Calculated properties

Formula & Symmetry & Case & Theory & Remark & Result \\
\hline
CCCC* → CCC* + C* on Mo(321) & - & - & harmonic transition-state theory on optB88-vdW//rev-vdW-DF2 & the same calculation in rev-vdW-DF2 missed its lab check on barriers; the saddle has no imaginary mode on a rigid slab & base-10 logarithm of the forward reaction rate constant in s⁻¹ at 200 °C 2.9; base-10 logarithm of the forward reaction rate constant in s⁻¹ at 300 °C 4.6; base-10 logarithm of the forward reaction rate constant in s⁻¹ at 400 °C 5.8; log10 kb (s⁻¹ per site, unit coverages) at 300 °C 2.2 \\
InP(100)-(2×2), ending in P dimers with one H each & - & etch step *In + *PH + HCl(g) + H2O(g) → *In-Cl + *PH-H + H2O(g) (HCl splitting its H-Cl bond over In and PH, with H2O as the proton's relay), 1.39 nm² supercell & transition-state theory on ωB97M-V//r²SCAN+rVV10 & not checked against measurements; a lower path may exist & log10 of the kinetic constant in s⁻¹ for the adsorbed molecule passing over the barrier at 25 °C -1.9; log10 of the kinetic constant in s⁻¹ for the adsorbed molecule passing over the barrier at 250 °C 4.1; log10 of the kinetic constant in s⁻¹ for the adsorbed molecule passing over the barrier at 600 °C 7.3 \\
aqueous [Ce(HO2)3(H2O)4]⁺ ion & - & roughly bicapped square antiprismatic, singlet, ligand bound by 3 O and 3 OH, protonated at coordinated O ×3; ligand, in any protonation state: peroxide & B3LYP-D4/C-PCM with no outer waters & - & bond distance d(O–H) for the H with the most positive atomic charge 0.971 Å; E_ZPE 382.0 kJ mol⁻¹; coordination number of cerium 10.0 \\
amorphous Al2O3 surface with an OH density of 7.2 nm⁻² & - & reaction O-H* + MoCl5 → O-MoCl4* + HCl at a full inhibitor layer of trichloro(propyl)silane (bound by Si(nPr)Cl3 + H* → SiC3H7Cl2* + HCl; 2.7 per nm²), surface cell area 1.11 nm², p = 10 Pa & transition-state theory on r²SCAN+rVV10 & not checked against measurements; one patch of a glass that a learned potential made; the slab has a lower form; with estimated vibrations & Arrhenius activation energy Ea with the adsorbed state as initial state, T = 400 °C 1.26 eV; log10(ν / s⁻¹) of the reaction out of the adsorbed state at 400 °C 11.8; log10(k/s⁻¹) from the adsorbed state at 400 °C 2.4; base-10 logarithm of the reverse rate coefficient in s⁻¹ at 400 °C 10.9; log10 of the reactive sticking coefficient at 400 °C -9.0 \\
amorphous Ga-Zn oxide (Ga:Zn = 1:5) & - & Zn atom (bonded to 4 O; 2.69 Å from the defect) at interstitial H (charge -1; as a hydroxyl; nearest metals Zn at 2.5 Å, Zn at 2.6 Å, Zn at 2.7 Å, Zn at 3.0 Å and Zn at 3.0 Å) & DFT-r2SCAN & not checked against measurements; a learned potential made the glass; it may ionize in a larger cell; metals trap two of the electrons, and in HSE06 such forms are almost never as stable as charge +1; without the cell's charged background, about 0.2 eV higher per unit of positive charge; with the core hole its sign may differ & Zn 1s BE shift (initial state only) vs. mean Zn BE of the defect-free film -0.34 eV; initial-state contribution to the Zn 1s binding energy shift, referenced to the same atom with no defect present 0.21 eV \\
zinc-blende Si0.5Ge0.5 & F-43m, cubic & C_Si-V_Si complex, an ordered alloy, charge -1, spin 1/2, about Cs symmetry, nucleus: C with 4 Ge at 2.07 to 2.09 Å, part of the defect, 4.51 Å from the atom with the most spin & DD-PBE0 on HSE06 geometries & the ground state is unsure; may be spin-contaminated; rough, as it's sensitive to the k-mesh & carbon-13 contact hyperfine coupling -9.09 MHz; b(¹³C) (where A∥ = a + 2b) -0.78 MHz \\
beta-Si3N4 & - & point defect Se_N, N site with Si coordination number 3 and average bond distance 1.73 Å, supercell moment 0 μB for charge +1, 1 μB for charge 0, metastable atomic arrangement for charge +1 & DD-r²SCAN & one charge is never the lowest (negative U); such values missed their lab check & energy released on relaxing charge state +1 from the equilibrium geometry of charge state 0 to its own 2.62 eV \\
an isolated pair of neutral Ag and In atoms & - & lowest electronic state found, spin-unrestricted & scalar-relativistic r²SCAN & - & net unpaired electron count at an internuclear distance of 0.35 Å 4; net unpaired electron count at an internuclear distance of 0.4 Å 2; net unpaired electron count at an internuclear distance of 0.45 Å 0.00; net unpaired electron count at an internuclear distance of 0.5 Å 6; net unpaired electron count at an internuclear distance of 0.7 Å 2; net unpaired electron count at an internuclear distance of 0.8 Å 2 \\
ZnInGaO4 & R3m & Er on Ga's site, ordered model, neutral, 1e20 defects/cm³, 300 K, relaxation-time approximation & r²SCAN + T-matrix and Boltzmann transport & this method missed its lab check; the real, disordered material conducts heat much less well & frequency below which phonons carry 50% of the heat 1.4 THz; phonon MFP Λ at κ_cum/κL = 50% 230 nm \\
wurtzite AlN with Zn on 4.17% of the cation sites and O on 4.17% of the anion sites & - & stress-free, one quasi-random Al46Zn2N46O2 cell & DFT-HSE06 & the same calculation in r2SCAN+rVV10 missed its lab check & thickness coupling coefficient kt² 7.0 % \\
gaseous benzenethiol (PhSH) & - & C atom (bonded to H and 2 C; C-C 1.39 to 1.40 Å; one of 2 alike), isolated molecule & PBEsol ΔSCF on r²SCAN+rVV10 geometries & - & C 1s BE (vs. E_vac, one-point calibration to experiment) 290.32 eV; ΔBE(C 1s) vs. gas-phase CH4 (reference C bonded to 4 H) -0.52 eV \\
wurtzite AlN with Sc on 50% of the cation sites, with the dopants filling whole columns along c & - & stress-free, Al24Sc24N48 cell & DFT-PBEsol & the same calculation in r2SCAN+rVV10 missed its lab check; functionals disagree widely & thickness coupling coefficient kt² 52.5 % \\